First-principles data

- amorphous SiO2 with 4.1 OH per nm², tetrakis(dimethylamido)hafnium adsorbed on a full inhibitor layer of HCOOH (bound by HCOOH + OH* → CHO2* + H2O; 4.1 per nm²), less one molecule per cell,, 1.45 nm² cell: ωB97M-V//r2SCAN+rVV10 (remark: not checked against measurements; one patch of a glass that a learned potential made; the slab has a lower form) molecular adsorption energy (negative if bound) -1.18 eV
- surface-hydroxylated m-HfO2(-111) (2.3 OH_t and 2.3 OH_br per nm²), C atom (bonded to 2 O and C) of intact adsorbed tBuCOOH, at a coverage of 0.76/nm²: r2SCAN on r2SCAN+rVV10 geometries (remark: at best metastable, as a reacted form is lower; less sure, as electrons probably drifted into a level that the hole pulls down) Bader charge on C in the core-hole state, including the charge of the hole 0.50 e, ΔN_Bader of the adsorbate (core-hole state minus ground state, overestimates charge transfer) 0.23